Task: estimate the BEEF-vdW result for AuN₂Te [P-1].
Answer: formation energy from the elements -0.07 eV atom⁻¹

Q: What does PBEsol give for GaCoBa₂ [R3m]?
A: The lowest Γ-point phonon frequency excluding acoustic modes (imaginary reported as negative) is 35.51 cm⁻¹.

Task: estimate the r2SCAN+rVV10 result for CoNi7 [Cmmm] (remark: doubtful: the run may have ended in a false, metastable or unconverged electronic or spin state).
Answer: formation energy from the elements 0.04 eV atom⁻¹

Task: estimate the r²SCAN result for CuPt₇ [Fm-3m].
Answer: λ 0.480 and electron mean free path (EMFP) at 300 K 6.367 nm

Q: What does mBEEF give for Pt₃Hf₃Ge₂C [I-4m2]?
A: The volume per atom is 17.8 A^3/atom.

Q: What does LDA give for Pb₂Mg₂SeTe₃ [P-4m2]?
A: The volume per atom is 36.7 A^3/atom.

Q: What does LDA give for SnBeAs₂ [I-42d] (on the lattice of BeSnP2)?
A: The theoretical smallest direct gap is 0.502 eV.

Q: What does rSCAN give for Sn₂Rh₄VNb [Cmmm] (remark: not the ground state)?
A: The net spin moment is 0.28 μB/atom.

Task: estimate the WC result for CuLa₂Si [Pmm2].
Answer: density of states within about 0.2 eV of the Fermi energy 0.765 states/eV per atom and Fermi velocity averaged over the Fermi surface 2.494 10⁵ m/s

Task: estimate the SG4 result for KRb₂TeH [P4/mmm].
Answer: εs 13.3

Task: estimate the HISS result for Rh3Sn [I4/mmm] (remark: without LO-TO splitting).
Answer: maximum zone-center phonon frequency (no LO-TO splitting) 244 cm⁻¹

Q: What does r²SCAN give for PtCoLaAs₂ [I-4m2]?
A: The net spin moment is 0.35 μB/atom.

Q: What does HSE06 give for Cu₃KCs₂As₂ [R-3m]?
A: The volume per atom is 30.2 A^3/atom.

Task: estimate the r²SCAN result for SnAuCu [I4/mmm] (+1.5% uniaxial strain along [110]).
Answer: volume per atom 18.2 A^3/atom

Task: estimate the MS0 result for TiCd₆O₈ [Fm-3m].
Answer: formation energy from the elements -1.50 eV atom⁻¹

Q: What does PET-OMat-S (machine-learned potential) give for cesium hexachloroplutonate(IV) [P-3m1] (+0.8% biaxial strain in the (11-20) plane)?
A: The lowest Γ-point phonon frequency excluding acoustic modes (imaginary reported as negative) is 27.52 cm⁻¹.